Calculated properties

r2SCAN+rVV10 predicts that the (101) surface plane of As₂Se₃ (space group C2/m) has an E_surf of 0.25 J/m^2.

r2SCAN, for the best-conducting or the mean polarisation gives ThPt₂Ge₂ (space group P4/nmm) (remark: above a zero of ε1 at 1.25 eV that is too damped to count) a lowest plasmon energy for the electric field along the most conductive direction or averaged over directions of 16.12 eV.

r2SCAN meta-GGA predicts that YCo₃Ni₂ (space group P6/mmm) has a formation energy of -0.14 eV atom⁻¹.

HSE06 hybrid DFT predicts that Sr4Ti3O10 (space group I4/mmm) has a formation energy of -3.23 eV atom⁻¹.

r2SCAN meta-GGA predicts that C15b ZrCu₅ has a formation energy of -0.14 eV atom⁻¹.

r2SCAN meta-GGA gives Ca7Sb3N2 (space group I4/mmm) a lowest optical phonon frequency ω_opt(Γ) of 57 cm-1 and an ω_max(Γ) without LO-TO splitting of 368 cm-1.

r2SCAN meta-GGA gives Mg2Ge3O8 (space group P63mc) (temperature: 300) a lattice thermal conductivity along the most conductive direction at 300 K (BTE, r2SCAN) of 15.51 W/(m·K), an isotopically pure average lattice thermal conductivity at 300 K (r2SCAN, BTE) of 13.79 W/(m·K), a proportion of heat-carrying phonon scattering due to four-phonon interactions in an r2SCAN BTE calculation at 300 K of 2.1 %, a Λ at κ_cum/κL = 0.5 (r2SCAN phonon BTE, 300 K) of 61.5 nm, a lattice thermal conductivity along the a axis at 300 K from the Boltzmann transport equation with r2SCAN of 15.51 W/(m·K) and a component of the lattice thermal conductivity tensor along b at 300 K (DFT-r2SCAN, BTE) of 15.51 W/(m·K).

r2SCANh predicts that Ba₄Ce₂In₂O₁₁ (space group Pm) has a total (electronic + ionic) dielectric constant of 24.4.

r2SCAN+rVV10 predicts that Cd₄TeSeS₂ (space group I4̄2m) has a mass density of 5.33 g cm⁻³, an E_hull (compound itself excluded from the hull) of 24 meV/atom and a cohesive energy (E_coh) of 2.76 eV atom⁻¹.

r2SCAN+rVV10 gives Li₃H₂ (space group R3̄m) a volume per atom of 10.2 Å³/atom.

Boltzmann equation in the hybrid HSE06 predicts that Li₂MgSnS₄ (space group I4̄) has a coherence fraction κC/κL at 300 K (HSE06, BTE) of 1.14 %, a ratio of maximum to minimum directional lattice thermal conductivity at 300 K from the Boltzmann transport equation with HSE06 of 1.25, a HSE06 Boltzmann-transport lattice thermal conductivity κl along the poorest-conducting direction at 300 K of 8.85 W/(m·K), a mean relative phonon linewidth at 300 K (BTE, HSE06) of 1.28 % and an average lattice thermal conductivity at 300 K (HSE06) of 9.59 W/(m·K).

r2SCAN with the coupling to phonons predicts that LaNi2Al3 (space group Cmcm) has a γ (r2SCAN, with SOC correction if any) of 7.44 mJ/(mol K²).

r2SCANh gives BaErAl3SiO3N4 (space group P63mc) (remark: without LO-TO splitting) a top zone-centre optical mode of 943 cm-1.

Boltzmann equation in r2SCAN gives BiNiO(AsO₄) (space group P1̄) a coherence fraction κC/(κP + κC) at 300 K from r2SCAN BTE calculations of 4.93 % and a mean relative phonon linewidth at 300 K (BTE, r2SCAN) of 1.93 %.

r2SCAN meta-GGA gives BaPdBi (space group Pnma) a volume per atom of 28.9 Å³/atom.

AMSET (on r2SCAN's bands) gives Li₈GeO₆ (space group P6₃cm) an electron mobility (μe) in the PD of 68.9 cm² V⁻¹ s⁻¹ and a mobility μp of holes in the photodiode material of 2.1 cm² V⁻¹ s⁻¹.